Calculated properties

NpBe2Si2 (space group P4/nmm) by DFT-r2SCAN => neptunium site moment 3.55 Bohr magnetons
FeNi2Zn (space group Cmmm) by DFT-r2SCAN => iron site moment 3.11 Bohr magnetons, nickel site moment 0.62 Bohr magnetons, zinc site moment -0.03 Bohr magnetons
potassium plutonium zirconium selenide (K4Pu3ZrSe8) (space group No. 166) by r2SCAN+rVV10 => plutonium site moment 4.97 Bohr magnetons, zirconium site moment 0.21 Bohr magnetons
PuRhIrGe2 (space group I-4m2) by DFT-r2SCAN => plutonium site moment 5.10 Bohr magnetons
Fe-Ni compound Fe2Ni3 (space group No. 166) by DFT-r2SCAN => iron site moment 2.91 Bohr magnetons
cesium copper tin bromide (Cs3Cu2SnBr9) (space group No. 164) by r2SCAN+rVV10 => copper site moment 0.16 Bohr magnetons
MnV2(PO4)3 (space group No. 15) by r2SCAN+U => manganese site moment 4.34 Bohr magnetons, vanadium site moment -1.19 Bohr magnetons
strontium silver vanadium telluride (SrAgVTe3) (space group No. 11) by r2SCAN+rVV10 => vanadium site moment 2.28 Bohr magnetons
CsNaN4 (space group I41/amd) by DFT-r2SCAN => nitrogen site moment 0.12 Bohr magnetons
Na2CrSbTe4 (space group P2/m) by r2SCAN+rVV10 => chromium site moment 3.25 Bohr magnetons
LiPtH2F8 (space group No. 2) by r2SCAN+rVV10 => platinum site moment 0.37 Bohr magnetons
NaCrPu2N4 (space group Cmcm) by DFT-r2SCAN => chromium site moment 1.86 Bohr magnetons, plutonium site moment 3.89 Bohr magnetons